Relaxed structures from a DFT study of Cl at the coincidence interface of W(001) with TiN(001)

They can include metastable forms and reference structures, such as a clean host or a free molecule. Learned potentials proposed many of the starting structures, and made any amorphous part.

A periodic cell (1 Cl and 127 W atoms), relaxed in r2SCAN:
128
Lattice="12.676 0 0 0 12.676 0 0 0 12.676" pbc="T T T"
W 3.143 0 0
W 6.326 0 -0.001
W 0.035 3.207 0
W 3.174 3.166 -0.001
W 6.342 3.17 0
W 9.515 3.171 0
W 0.001 6.338 -0.001
W 3.177 6.338 0
W 6.341 6.338 0
W 9.508 6.339 0
W 0.036 9.47 0.001
W 3.174 9.51 -0.001
W 6.342 9.507 0
W 9.516 9.506 0
W 1.588 1.597 1.596
W 4.76 1.583 1.582
W 7.92 1.589 1.589
W 11.106 1.593 1.591
W 1.591 4.765 1.587
W 4.756 4.752 1.583
W 7.925 4.754 1.583
W 11.093 4.758 1.586
W 1.592 7.912 1.587
W 4.757 7.925 1.583
W 7.926 7.923 1.583
W 11.093 7.919 1.587
W 1.588 11.08 1.596
W 4.76 11.094 1.582
W 7.92 11.088 1.588
W 11.106 11.084 1.591
W 0.036 0 3.205
W 3.173 0 3.166
W 6.341 0 3.169
W 9.517 0 3.169
W 0.005 3.167 3.167
W 3.164 3.163 3.162
W 6.337 3.169 3.169
W 9.51 3.169 3.168
W 0.005 6.338 3.172
W 3.177 6.339 3.171
W 6.343 6.339 3.17
W 9.511 6.338 3.169
W 0.004 9.509 3.167
W 3.164 9.514 3.162
W 6.337 9.507 3.17
W 9.51 9.507 3.169
W 1.591 1.589 4.764
W 4.756 1.583 4.752
W 7.925 1.584 4.753
W 11.092 1.588 4.756
W 1.591 4.754 4.753
W 4.758 4.754 4.753
W 7.926 4.754 4.753
W 11.098 4.754 4.753
W 1.59 7.923 4.753
W 4.757 7.923 4.753
W 7.925 7.923 4.753
W 11.097 7.923 4.753
W 1.593 11.088 4.765
W 4.756 11.094 4.751
W 7.926 11.093 4.753
W 11.093 11.089 4.756
W 0.002 0 6.338
W 3.176 0.001 6.338
W 6.341 0 6.337
W 9.509 0 6.337
W 0.005 3.172 6.338
W 3.177 3.172 6.338
W 6.343 3.171 6.338
W 9.51 3.171 6.337
W 0.002 6.338 6.338
W 3.173 6.338 6.337
W 6.337 6.338 6.337
W 9.504 6.338 6.338
W 0.005 9.504 6.338
W 3.178 9.505 6.338
W 6.344 9.506 6.338
W 9.511 9.506 6.337
W 1.593 1.589 7.911
W 4.757 1.583 7.924
W 7.926 1.584 7.922
W 11.093 1.588 7.919
W 1.59 4.754 7.922
W 4.757 4.754 7.922
W 7.925 4.755 7.921
W 11.097 4.754 7.922
W 1.591 7.923 7.922
W 4.758 7.922 7.922
W 7.926 7.922 7.921
W 11.098 7.923 7.921
W 1.592 11.088 7.911
W 4.756 11.094 7.924
W 7.926 11.093 7.922
W 11.093 11.089 7.918
W 0.036 0 9.469
W 3.173 0 9.509
W 6.342 0.001 9.505
W 9.517 0 9.505
W 0.004 3.167 9.508
W 3.163 3.163 9.513
W 6.338 3.171 9.506
W 9.51 3.17 9.506
W 0.005 6.339 9.504
W 3.177 6.338 9.504
W 6.344 6.339 9.505
W 9.511 6.338 9.506
W 0.004 9.509 9.508
W 3.163 9.514 9.513
W 6.337 9.507 9.506
W 9.51 9.508 9.507
W 1.588 1.598 11.079
W 4.76 1.583 11.092
W 7.92 1.588 11.087
W 11.104 1.592 11.084
W 1.592 4.765 11.088
W 4.757 4.752 11.092
W 7.926 4.754 11.091
W 11.094 4.757 11.088
W 1.591 7.911 11.089
W 4.757 7.925 11.092
W 7.925 7.923 11.091
W 11.093 7.92 11.088
W 1.589 11.079 11.081
W 4.76 11.094 11.092
W 7.92 11.088 11.087
W 11.107 11.085 11.082
W 9.429 0.001 12.674
Cl 12.12 0.002 12.674

A periodic cell (1 Cl and 128 W atoms), relaxed in r2SCAN:
129
Lattice="12.676 0 0 0 12.676 0 0 0 12.676" pbc="T T T"
Cl 1.632 0.013 0.797
W 4.781 1.619 1.593
W 7.923 1.592 1.583
W 11.063 1.615 1.596
W 1.584 4.817 1.586
W 4.765 4.77 1.581
W 7.922 4.76 1.583
W 11.077 4.771 1.583
W 1.583 7.863 1.585
W 4.764 7.907 1.58
W 7.921 7.916 1.583
W 11.077 7.906 1.584
W 4.781 11.058 1.592
W 7.922 11.084 1.584
W 11.059 11.059 1.597
W 1.564 1.948 1.732
W 1.557 10.742 1.716
W 3.186 0 3.176
W 6.345 0 3.159
W 9.498 0 3.163
W 12.651 0 3.184
W 3.21 3.233 3.216
W 6.344 3.177 3.17
W 9.495 3.177 3.174
W 12.626 3.237 3.223
W 3.179 6.338 3.18
W 6.343 6.338 3.169
W 9.497 6.338 3.171
W 12.662 6.339 3.182
W 3.207 9.448 3.211
W 12.629 9.442 3.22
W 6.344 9.5 3.17
W 9.494 9.498 3.173
W 4.753 1.58 4.749
W 7.92 1.586 4.748
W 4.752 11.096 4.747
W 7.92 11.09 4.748
W 1.581 1.592 4.767
W 11.087 1.581 4.754
W 1.583 4.773 4.775
W 4.768 4.763 4.769
W 7.92 4.755 4.754
W 11.07 4.764 4.772
W 1.582 7.906 4.772
W 4.766 7.916 4.767
W 7.92 7.921 4.754
W 11.071 7.914 4.772
W 1.581 11.086 4.764
W 11.087 11.095 4.752
W 0.002 0 6.334
W 3.165 0 6.33
W 6.336 0 6.323
W 9.507 0 6.326
W 3.171 3.172 6.342
W 6.34 3.169 6.33
W 9.503 3.17 6.333
W 12.671 3.172 6.346
W 3.171 6.338 6.347
W 6.34 6.338 6.338
W 9.503 6.338 6.339
W 12.672 6.338 6.349
W 3.17 9.504 6.341
W 6.339 9.506 6.329
W 9.503 9.506 6.333
W 12.672 9.504 6.344
W 1.585 1.581 7.919
W 4.757 1.588 7.905
W 7.924 1.587 7.903
W 11.09 1.586 7.911
W 1.583 4.753 7.926
W 4.753 4.756 7.918
W 7.922 4.756 7.913
W 11.09 4.754 7.922
W 1.583 7.923 7.925
W 4.753 7.92 7.918
W 7.922 7.92 7.912
W 11.09 7.921 7.921
W 1.584 11.094 7.918
W 4.757 11.089 7.904
W 7.924 11.089 7.902
W 11.089 11.089 7.91
W 3.178 -0.001 9.48
W 6.358 0 9.475
W 9.493 0 9.48
W 12.672 -0.001 9.491
W 0.004 3.169 9.503
W 3.165 3.172 9.498
W 6.35 3.188 9.479
W 9.501 3.183 9.484
W -0.001 6.337 9.503
W 3.171 6.337 9.502
W 6.341 6.337 9.497
W 9.505 6.337 9.497
W 0.004 9.505 9.502
W 3.165 9.503 9.497
W 6.35 9.487 9.478
W 9.501 9.491 9.483
W 4.823 1.632 11.026
W 11.037 1.619 11.042
W 4.822 11.042 11.025
W 11.034 11.054 11.039
W 1.588 1.603 11.072
W 7.925 1.596 11.069
W 1.585 4.761 11.09
W 4.762 4.761 11.078
W 7.923 4.76 11.081
W 11.084 4.761 11.079
W 1.585 7.914 11.089
W 4.762 7.914 11.078
W 7.923 7.915 11.081
W 11.083 7.914 11.078
W 1.587 11.071 11.07
W 7.924 11.08 11.069
W 3.546 12.674 12.502
W 12.35 12.665 12.557
W 6.405 0 12.664
W 9.452 0 12.667
W 3.201 3.195 12.656
W 6.356 3.181 12.668
W 9.493 3.179 12.669
W 12.642 3.2 12.659
W 3.176 6.339 12.666
W 6.344 6.338 12.667
W 9.499 6.338 12.668
W 12.667 6.338 12.667
W 3.2 9.483 12.656
W 6.355 9.494 12.667
W 9.492 9.495 12.668
W 12.642 9.474 12.657

A periodic cell (1 Cl, 36 N, 36 Ti and 70 W atoms), relaxed in r2SCAN with the first 26 atoms held:
143
Lattice="6.3378 6.3378 0 -6.3378 6.3378 0 -0.3245 -0.1591 23.2528" pbc="T T T"
N -2.118 2.062 18.87
N -2.119 6.201 18.91
Ti 0.068 2.067 19.05
Ti -2.116 4.141 18.964
Ti 2.026 4.206 18.97
Ti -4.272 6.193 19.004
Ti 0.036 6.19 19.003
Ti 2.041 8.398 19.037
Ti 0.068 10.536 18.996
N -4.201 4.13 19.093
N -0.037 4.132 19.072
Ti 4.22 6.175 19.131
N -6.37 6.317 19.1
N 2.133 6.314 19.102
N -4.193 8.297 19.132
N -0.04 8.288 19.119
Ti -2.117 8.389 19.137
N -2.12 10.441 19.359
W -0.519 0.673 21.23
W -3.765 3.986 21.232
W -0.496 3.985 21.228
W 2.596 7.008 21.234
W -3.68 7.329 21.275
W -0.574 7.338 21.261
W 2.849 3.907 21.353
W -0.785 10.265 21.368
W -0.257 0.975 1.128
W -3.42 4.134 1.12
W -0.271 4.132 1.116
W 2.892 4.137 1.149
W -3.44 7.286 1.136
W -0.251 7.284 1.136
W 2.902 7.311 1.128
W -0.249 10.475 1.154
W 1.3 2.546 2.701
W -1.863 2.551 2.677
W -5.031 5.718 2.703
W -1.864 5.71 2.681
W 1.304 5.715 2.699
W 4.474 5.724 2.717
W -1.864 8.882 2.732
W 1.311 8.883 2.702
W -0.296 0.965 4.287
W -3.468 4.131 4.283
W -0.292 4.132 4.285
W 2.875 4.131 4.289
W -3.467 7.301 4.29
W -0.294 7.298 4.29
W 2.873 7.298 4.288
W -0.301 10.469 4.287
W -1.896 2.541 5.831
W -1.896 5.72 5.832
W 1.273 2.548 5.874
W -5.08 5.723 5.861
W 1.273 5.714 5.873
W 4.436 5.716 5.886
W -1.9 8.883 5.89
W 1.258 8.876 5.86
W -3.513 4.13 7.364
W 2.84 4.13 7.433
W -0.33 10.467 7.433
W -0.331 0.98 7.453
W -0.336 4.13 7.46
W -3.498 7.288 7.458
W -0.33 7.281 7.453
W 2.84 7.311 7.459
W -1.943 2.567 8.973
W -1.943 5.693 8.97
W 1.237 2.571 9.08
W -5.143 5.721 9.056
W 1.236 5.689 9.079
W 4.4 5.73 9.056
W -1.939 8.866 9.058
W 1.197 8.877 9.054
Cl -3.533 4.14 10.369
W 2.776 4.131 10.544
W -0.428 10.465 10.545
W -0.398 1.169 10.571
W -0.396 7.091 10.572
W -3.493 7.232 10.554
W 2.85 7.362 10.556
N -0.01 1.966 12.572
Ti -0.009 4.132 12.607
N 2.178 4.131 12.625
N -4.101 6.284 12.591
N -0.01 6.299 12.576
N 2.238 8.32 12.586
N 0.05 10.468 12.64
Ti -2.056 2.058 12.727
Ti -6.201 6.164 12.747
Ti -2.056 6.21 12.732
Ti 2.07 6.165 12.702
Ti -4.267 8.434 12.698
Ti 0.138 8.434 12.745
Ti -4.122 4.132 12.774
N -2.05 4.132 12.754
N 4.263 6.21 12.815
N -2.074 8.392 12.827
Ti -2.048 10.467 12.824
Ti 0.024 2.005 14.74
N 0.035 4.132 14.722
N -2.075 2.021 14.798
N -4.175 4.132 14.81
Ti -2.062 4.133 14.816
Ti 2.138 4.13 14.803
N -6.3 6.246 14.832
N -2.076 6.242 14.803
N 2.14 6.242 14.824
Ti -4.172 6.271 14.775
Ti 0.023 6.259 14.752
Ti 4.252 6.269 14.781
Ti -2.086 8.335 14.79
Ti 2.165 8.333 14.766
N -4.199 8.361 14.829
N 0.038 8.359 14.835
Ti 0.038 10.469 14.816
N -2.08 10.47 14.883
N 0.027 2.021 16.913
Ti -4.202 4.12 16.886
N -2.094 4.132 16.905
Ti 0.011 4.118 16.894
N 2.128 4.133 16.914
N 0.017 6.248 16.901
N -4.212 6.251 16.912
N 2.116 8.355 16.92
N 0.012 10.469 16.935
Ti -2.094 1.974 16.963
N 4.239 6.226 16.97
Ti -6.346 6.276 16.962
Ti -2.1 6.306 16.951
Ti 2.149 6.27 16.965
Ti -4.185 8.357 16.988
N -2.1 8.378 16.983
Ti -0.017 8.351 16.979
Ti -2.103 10.461 17.008
W -2.152 2.384 22.718
W -2.15 5.562 22.723
W 1.004 5.552 22.746
W 0.999 2.393 22.762
W -5.309 5.548 22.752
W 4.182 5.588 22.84
W 1.035 8.735 22.766
W -2.15 8.702 22.902

A periodic cell (1 Cl, 36 N, 36 Ti and 71 W atoms), relaxed in r2SCAN with the first 26 atoms held:
144
Lattice="6.3378 6.3378 0 -6.3378 6.3378 0 -0.3245 -0.1591 23.2528" pbc="T T T"
N -2.118 2.062 18.87
N -2.119 6.201 18.91
Ti 0.068 2.067 19.05
Ti -2.116 4.141 18.964
Ti 2.026 4.206 18.97
Ti -4.272 6.193 19.004
Ti 0.036 6.19 19.003
Ti 2.041 8.398 19.037
Ti 0.068 10.536 18.996
N -4.201 4.13 19.093
N -0.037 4.132 19.072
Ti 4.22 6.175 19.131
N -6.37 6.317 19.1
N 2.133 6.314 19.102
N -4.193 8.297 19.132
N -0.04 8.288 19.119
Ti -2.117 8.389 19.137
N -2.12 10.441 19.359
W -0.519 0.673 21.23
W -3.765 3.986 21.232
W -0.496 3.985 21.228
W 2.596 7.008 21.234
W -3.68 7.329 21.275
W -0.574 7.338 21.261
W 2.849 3.907 21.353
W -0.785 10.265 21.368
W -0.236 0.975 1.113
W -3.4 4.135 1.102
W -0.25 4.134 1.102
W 2.914 4.138 1.136
W -3.418 7.286 1.122
W -0.228 7.287 1.12
W 2.924 7.314 1.113
W -0.227 10.477 1.14
W 1.33 2.549 2.68
W -1.832 2.552 2.656
W -4.999 5.718 2.683
W -1.833 5.713 2.66
W 1.334 5.718 2.677
W 4.504 5.726 2.699
W -1.834 8.885 2.714
W 1.342 8.887 2.682
W -3.425 4.133 4.25
W -0.256 0.961 4.256
W -0.249 4.134 4.255
W 2.917 4.133 4.266
W -3.427 7.3 4.265
W -0.254 7.305 4.259
W 2.912 7.304 4.264
W -0.256 10.471 4.27
W -1.85 2.543 5.805
W 1.327 2.542 5.83
W -5.024 5.714 5.846
W -1.85 5.724 5.805
W 1.327 5.725 5.828
W 1.315 8.89 5.846
W 4.485 5.715 5.863
W -1.853 8.89 5.868
W -0.26 0.953 7.401
W -3.44 4.134 7.396
W -0.286 4.134 7.354
W 2.894 4.133 7.411
W -3.434 7.283 7.415
W -0.26 7.313 7.4
W 2.905 7.323 7.417
W -0.278 10.47 7.417
W -1.858 2.55 8.927
W -1.86 5.718 8.925
W 1.294 2.5 8.981
W -5.04 5.692 9.041
W 1.295 5.766 8.977
W 1.297 8.914 9.042
W 4.457 5.719 9.054
W -1.881 8.885 9.057
W -0.384 1.065 10.522
W -3.136 4.136 10.49
Cl 0.424 4.136 10.502
W 2.892 4.135 10.547
W -0.382 7.197 10.52
W -0.273 10.47 10.544
W -3.492 7.148 10.559
W 2.849 7.457 10.56
N -2.162 4.132 12.517
N -0.027 1.985 12.562
N -0.026 6.279 12.566
Ti -2.083 2.06 12.673
N 2.181 4.13 12.694
Ti -2.083 6.207 12.678
Ti 2.071 6.179 12.74
N -4.169 6.322 12.663
N 2.168 8.282 12.664
Ti -4.269 8.422 12.741
N 0.01 10.468 12.691
Ti -4.282 4.126 12.787
Ti -0.043 4.133 12.823
Ti -6.272 6.183 12.786
N 4.265 6.204 12.837
N -2.074 8.395 12.846
Ti 0.066 8.414 12.782
Ti -2.042 10.467 12.824
Ti -2.13 4.131 14.747
N -2.103 2.031 14.79
Ti -0.002 2.009 14.767
N -4.219 4.132 14.819
N 0.005 4.132 14.818
N -2.103 6.232 14.795
N 2.117 6.241 14.839
Ti -4.181 6.274 14.796
Ti -0.005 6.257 14.778
Ti 4.219 6.287 14.799
Ti -2.12 8.317 14.807
Ti 2.155 8.327 14.789
N -4.222 8.362 14.845
Ti 2.148 4.132 14.865
N -6.326 6.251 14.858
N 0.012 8.352 14.86
N -2.102 10.47 14.9
Ti 0.001 10.467 14.861
N 0.013 2.023 16.927
Ti -4.211 4.119 16.91
N -2.113 4.133 16.887
Ti -0.017 4.119 16.864
N 2.117 4.132 16.942
N -4.223 6.249 16.918
N 0.004 6.246 16.914
N 2.106 8.359 16.926
Ti -2.102 1.983 16.968
N 4.23 6.227 16.979
Ti -6.363 6.279 16.971
Ti -2.107 6.296 16.958
Ti 2.143 6.276 16.97
Ti -0.034 8.347 16.988
Ti -4.192 8.354 16.99
N -2.109 8.376 16.991
Ti -2.104 10.46 17.023
N 0.002 10.47 16.952
W -2.14 2.385 22.707
W -5.298 5.55 22.744
W -2.138 5.563 22.711
W 1.015 5.552 22.737
W 1.009 2.394 22.753
W 4.193 5.591 22.83
W 1.047 8.735 22.758
W -2.141 8.702 22.893

A periodic cell (1 Cl, 36 N, 36 Ti and 70 W atoms), relaxed in r2SCAN with the first 26 atoms held:
143
Lattice="6.3378 6.3378 0 -6.3378 6.3378 0 -0.3245 -0.1591 23.2528" pbc="T T T"
N -2.118 2.062 18.87
N -2.119 6.201 18.91
Ti 0.068 2.067 19.05
Ti -2.116 4.141 18.964
Ti 2.026 4.206 18.97
Ti -4.272 6.193 19.004
Ti 0.036 6.19 19.003
Ti 2.041 8.398 19.037
Ti 0.068 10.536 18.996
N -4.201 4.13 19.093
N -0.037 4.132 19.072
Ti 4.22 6.175 19.131
N -6.37 6.317 19.1
N 2.133 6.314 19.102
N -4.193 8.297 19.132
N -0.04 8.288 19.119
Ti -2.117 8.389 19.137
N -2.12 10.441 19.359
W -0.519 0.673 21.23
W -3.765 3.986 21.232
W -0.496 3.985 21.228
W 2.596 7.008 21.234
W -3.68 7.329 21.275
W -0.574 7.338 21.261
W 2.849 3.907 21.353
W -0.785 10.265 21.368
W -0.209 1 1.118
W -3.371 4.162 1.11
W -0.222 4.159 1.109
W 2.942 4.165 1.144
W -3.391 7.312 1.13
W -0.201 7.313 1.127
W 2.953 7.341 1.12
W -0.198 10.503 1.145
W -1.791 2.589 2.67
W 1.371 2.584 2.69
W -1.791 5.75 2.67
W -4.959 5.755 2.693
W 1.376 5.756 2.684
W 4.547 5.763 2.708
W -1.791 8.923 2.723
W 1.384 8.925 2.691
W -0.203 1.015 4.267
W -3.37 4.182 4.271
W -0.201 4.183 4.269
W 2.967 4.181 4.28
W -3.375 7.348 4.275
W -0.201 7.359 4.274
W 2.969 7.353 4.273
W -0.201 10.526 4.277
W -1.775 2.61 5.842
W -1.78 5.781 5.814
W 1.391 5.782 5.822
W 1.387 2.61 5.852
W -4.954 5.778 5.86
W 4.553 5.777 5.87
W -1.786 8.95 5.868
W 1.391 8.951 5.853
W -0.191 1.033 7.415
W -3.329 4.225 7.42
W -0.182 4.21 7.435
W 2.95 4.224 7.431
W -3.361 7.376 7.432
W -0.184 7.354 7.396
W 2.974 7.379 7.434
W -0.201 10.531 7.417
W -1.767 5.803 8.941
W -1.741 2.647 9.011
W 1.364 2.638 9.046
W -4.952 5.777 9.026
W 1.421 5.79 8.974
W 4.566 5.801 9.049
W -1.832 8.958 9.013
W 1.443 8.987 8.992
W -0.217 1.196 10.547
W 2.825 4.213 10.546
W -3.46 7.226 10.526
W 3.007 7.399 10.533
W -3.033 4.262 10.556
Cl -0.177 8.187 10.56
W -0.193 10.7 10.55
N -2.194 4.121 12.535
N -0.047 1.946 12.568
Ti -0.03 4.136 12.61
N 2.137 4.107 12.603
N 2.102 8.236 12.618
Ti -2.103 2.037 12.68
Ti -2.075 6.195 12.723
N -0.024 6.201 12.748
Ti 2.04 6.157 12.749
N -4.211 6.278 12.685
Ti -4.317 8.39 12.703
N -0.034 10.426 12.71
Ti -6.335 6.159 12.808
N 4.209 6.209 12.803
N -2.106 8.299 12.765
Ti -2.077 10.418 12.814
Ti 2.004 10.375 12.791
Ti -0.025 8.271 12.894
Ti -0.022 1.99 14.737
Ti -2.145 4.112 14.728
N -0.019 4.095 14.719
N -2.125 2.004 14.782
N -4.242 4.101 14.822
Ti 2.107 4.105 14.801
Ti -4.212 6.241 14.783
N -2.129 6.205 14.795
Ti -0.012 6.187 14.848
N 2.094 6.209 14.84
Ti 4.186 6.245 14.798
N -4.25 8.338 14.828
Ti -2.167 8.303 14.82
Ti 2.128 8.301 14.791
N -6.355 6.228 14.859
N -0.022 8.321 14.897
N -2.13 10.44 14.876
Ti -0.025 10.455 14.868
N 0 2.01 16.912
Ti -4.222 4.107 16.909
N -2.121 4.118 16.879
Ti -0.024 4.098 16.889
N 2.101 4.117 16.92
N -4.239 6.238 16.92
N -0.009 6.225 16.936
Ti -2.127 6.28 16.948
N 2.095 8.344 16.933
Ti -2.114 1.976 16.963
N 4.219 6.217 16.975
Ti -6.376 6.271 16.962
Ti 2.135 6.258 16.968
Ti -4.21 8.347 16.989
Ti -0.044 8.332 16.962
N -2.127 8.361 16.985
Ti -2.129 10.444 17.022
N -0.016 10.458 16.956
W -2.124 2.398 22.716
W -5.281 5.567 22.748
W -2.123 5.577 22.718
W 1.03 5.565 22.742
W 1.025 2.408 22.759
W 4.209 5.603 22.833
W 1.059 8.748 22.758
W -2.125 8.715 22.898

A periodic cell (1 Cl, 36 N, 36 Ti and 70 W atoms), relaxed in r2SCAN with the first 26 atoms held:
143
Lattice="6.3378 6.3378 0 -6.3378 6.3378 0 -0.3245 -0.1591 23.2528" pbc="T T T"
N -2.118 2.062 18.87
N -2.119 6.201 18.91
Ti 0.068 2.067 19.05
Ti -2.116 4.141 18.964
Ti 2.026 4.206 18.97
Ti -4.272 6.193 19.004
Ti 0.036 6.19 19.003
Ti 2.041 8.398 19.037
Ti 0.068 10.536 18.996
N -4.201 4.13 19.093
N -0.037 4.132 19.072
Ti 4.22 6.175 19.131
N -6.37 6.317 19.1
N 2.133 6.314 19.102
N -4.193 8.297 19.132
N -0.04 8.288 19.119
Ti -2.117 8.389 19.137
N -2.12 10.441 19.359
W -0.519 0.673 21.23
W -3.765 3.986 21.232
W -0.496 3.985 21.228
W 2.596 7.008 21.234
W -3.68 7.329 21.275
W -0.574 7.338 21.261
W 2.849 3.907 21.353
W -0.785 10.265 21.368
W -0.217 0.943 1.122
W -3.38 4.104 1.111
W -0.232 4.103 1.111
W 2.932 4.107 1.147
W -3.399 7.255 1.129
W -0.212 7.257 1.126
W 2.941 7.284 1.123
W -0.209 10.445 1.145
W -1.806 2.508 2.67
W 1.356 2.504 2.688
W -4.971 5.672 2.693
W -1.807 5.669 2.675
W 1.36 5.675 2.691
W 4.53 5.681 2.71
W -1.807 8.84 2.726
W 1.368 8.842 2.692
W -0.223 0.905 4.274
W -3.387 4.075 4.27
W -0.22 4.077 4.273
W 2.948 4.077 4.285
W -3.392 7.242 4.276
W -0.222 7.245 4.272
W 2.944 7.247 4.281
W -0.222 10.411 4.276
W -1.805 2.476 5.82
W 1.369 2.472 5.83
W -1.8 5.647 5.841
W -4.973 5.64 5.852
W 1.367 5.644 5.857
W 4.527 5.641 5.868
W -1.811 8.813 5.878
W 1.361 8.811 5.855
W -0.185 0.858 7.405
W -0.207 4.042 7.43
W 2.931 4.03 7.443
W -3.385 4.065 7.412
W -3.394 7.216 7.444
W -0.224 7.214 7.417
W 2.952 7.219 7.443
W -0.242 10.387 7.411
W -1.76 2.469 8.899
W 1.379 2.43 8.99
W -4.968 5.568 9.043
W -1.78 5.605 9.011
W 4.53 5.583 9.048
W 1.332 8.821 8.994
W 1.345 5.622 9.066
W -1.823 8.768 9.072
W -3.08 3.984 10.539
W 2.805 4.007 10.546
W -3.483 7.11 10.547
W 2.739 7.416 10.536
W -0.205 10.293 10.52
Cl -1.108 0.946 10.632
W -0.265 7.043 10.55
N -2.189 4.129 12.519
Ti -0.025 4.133 12.647
N 2.146 4.159 12.615
N -0.045 6.317 12.591
N -4.206 6.392 12.616
Ti -2.088 2.038 12.71
Ti -2.102 6.218 12.687
Ti 2.034 6.197 12.715
N 2.136 8.318 12.677
Ti -4.278 8.462 12.745
N -0.021 10.521 12.655
N 0.01 2.097 12.797
Ti -4.327 4.284 12.75
Ti -6.342 6.343 12.768
Ti 0.038 8.439 12.794
Ti -2.063 10.522 12.792
N 4.253 6.241 12.908
N -2.087 8.414 12.857
Ti -2.146 4.153 14.716
N -0.014 4.169 14.732
N -2.122 2.057 14.787
Ti -0.006 2.068 14.835
N -4.233 4.168 14.804
Ti 2.12 4.16 14.812
N -6.336 6.285 14.829
Ti -4.2 6.311 14.79
N -2.116 6.263 14.789
Ti -0.022 6.275 14.763
N 2.097 6.267 14.833
Ti 4.186 6.279 14.847
N -4.233 8.397 14.848
Ti -2.129 8.362 14.807
Ti 2.14 8.362 14.769
Ti -0.008 10.507 14.827
N 0.001 8.383 14.851
N -2.115 10.496 14.879
N 0.006 2.04 16.947
Ti -4.221 4.135 16.909
N -2.12 4.147 16.877
Ti -0.023 4.142 16.887
N 2.109 4.149 16.929
N -4.23 6.266 16.914
N -0.005 6.262 16.902
N 2.096 8.372 16.924
N -0.008 10.486 16.943
Ti -2.115 2.002 16.967
N 4.22 6.243 16.985
Ti -6.366 6.292 16.959
Ti -2.115 6.302 16.95
Ti 2.125 6.284 16.973
Ti -4.192 8.371 16.994
N -2.116 8.388 16.991
Ti -0.039 8.362 16.979
Ti -2.116 10.471 17.036
W -2.13 2.368 22.715
W -5.29 5.534 22.746
W -2.128 5.548 22.72
W 1.028 5.533 22.743
W 1.018 2.377 22.758
W 4.203 5.576 22.837
W 1.055 8.717 22.762
W -2.132 8.687 22.898

A periodic cell (1 Cl, 36 N, 36 Ti and 71 W atoms), relaxed in r2SCAN with the first 26 atoms held:
144
Lattice="6.3378 6.3378 0 -6.3378 6.3378 0 -0.3245 -0.1591 23.2528" pbc="T T T"
N -2.118 2.062 18.87
N -2.119 6.201 18.91
Ti 0.068 2.067 19.05
Ti -2.116 4.141 18.964
Ti 2.026 4.206 18.97
Ti -4.272 6.193 19.004
Ti 0.036 6.19 19.003
Ti 2.041 8.398 19.037
Ti 0.068 10.536 18.996
N -4.201 4.13 19.093
N -0.037 4.132 19.072
Ti 4.22 6.175 19.131
N -6.37 6.317 19.1
N 2.133 6.314 19.102
N -4.193 8.297 19.132
N -0.04 8.288 19.119
Ti -2.117 8.389 19.137
N -2.12 10.441 19.359
W -0.519 0.673 21.23
W -3.765 3.986 21.232
W -0.496 3.985 21.228
W 2.596 7.008 21.234
W -3.68 7.329 21.275
W -0.574 7.338 21.261
W 2.849 3.907 21.353
W -0.785 10.265 21.368
W -0.278 0.978 1.113
W -3.44 4.135 1.104
W -0.292 4.135 1.097
W 2.871 4.139 1.134
W -3.462 7.289 1.118
W -0.272 7.285 1.123
W 2.882 7.312 1.11
W -0.27 10.478 1.141
W -1.892 2.553 2.654
W 1.269 2.55 2.68
W -5.06 5.721 2.678
W -1.892 5.714 2.657
W 1.274 5.717 2.679
W 4.444 5.726 2.697
W -1.894 8.886 2.712
W 1.283 8.886 2.677
W -0.338 4.135 4.245
W -0.337 0.969 4.26
W -3.512 4.135 4.252
W 2.83 4.134 4.268
W -3.508 7.308 4.256
W -0.335 7.301 4.263
W 2.832 7.299 4.253
W -0.342 10.472 4.266
W -1.95 2.545 5.804
W 1.224 2.555 5.843
W -5.126 5.728 5.825
W -1.949 5.725 5.803
W 1.224 5.715 5.842
W 1.213 8.88 5.824
W 4.392 5.715 5.859
W -1.945 8.892 5.864
W -0.397 0.987 7.411
W -3.549 4.134 7.352
W -0.394 4.135 7.392
W 2.785 4.134 7.417
W -3.573 7.318 7.394
W -0.397 7.283 7.41
W 2.765 7.29 7.394
W -0.385 10.471 7.41
W -2.021 2.547 8.923
W -2.021 5.724 8.916
W 1.164 2.576 9.043
W 1.164 5.695 9.041
W 4.348 5.723 9.046
W -5.157 5.768 8.966
W 1.183 8.839 8.966
W -1.989 8.884 9.049
W -0.794 4.141 10.46
W -3.524 7.231 10.517
W 2.814 7.371 10.519
Cl 1.939 10.474 10.525
W -0.426 1.145 10.558
W 2.682 4.134 10.552
W -0.427 7.123 10.555
W -0.507 10.475 10.552
N -1.952 4.132 12.536
N 0.057 1.937 12.65
N -4.08 6.273 12.586
N 0.055 6.326 12.649
N 2.259 8.328 12.581
Ti -2.018 2.07 12.676
N 2.212 4.129 12.679
Ti -2.018 6.194 12.681
N 0.049 10.467 12.706
Ti -4.076 4.131 12.842
Ti 0.16 4.123 12.803
Ti -6.199 6.169 12.761
Ti 2.131 6.192 12.76
N 4.28 6.208 12.834
Ti -4.206 8.405 12.758
N -2.057 8.389 12.841
Ti 0.144 8.429 12.76
Ti -2.061 10.467 12.811
N -2.05 2.03 14.791
Ti 0.031 1.986 14.783
N -4.162 4.131 14.838
Ti -2.025 4.132 14.762
N 0.065 4.131 14.824
N -6.277 6.24 14.848
N -2.05 6.232 14.795
Ti -4.142 6.256 14.785
Ti 0.031 6.275 14.792
N 2.167 6.252 14.848
Ti 4.285 6.284 14.795
Ti -2.052 8.319 14.802
Ti 2.195 8.347 14.775
N 0.06 8.362 14.85
Ti 2.189 4.13 14.858
N -4.172 8.351 14.854
N -2.057 10.469 14.897
Ti 0.03 10.469 14.871
N 0.035 2.02 16.928
Ti -4.184 4.12 16.878
N -2.085 4.133 16.894
Ti 0.012 4.117 16.903
N 2.139 4.133 16.939
N -4.202 6.246 16.919
N 0.025 6.25 16.915
N 2.127 8.36 16.927
Ti -2.09 1.982 16.968
N 4.247 6.226 16.979
Ti -6.34 6.273 16.974
Ti -2.094 6.297 16.958
Ti 2.165 6.278 16.969
Ti -4.169 8.35 16.993
N -2.091 8.376 16.99
Ti -0.01 8.353 16.989
Ti -2.094 10.459 17.028
N 0.022 10.468 16.955
W -2.163 2.385 22.707
W -5.32 5.547 22.742
W -2.161 5.563 22.711
W 0.993 5.555 22.737
W 0.988 2.393 22.752
W 4.172 5.59 22.83
W 1.025 8.737 22.756
W -2.16 8.702 22.892
